Computed values

r2SCAN+rVV10 run on C18H22CuN4O6 (space group P-1) finished: opposite-spin valence band edge below the VBM = 0.63 eV, conduction band edge splitting ΔE_c between spin channels = 0.86 eV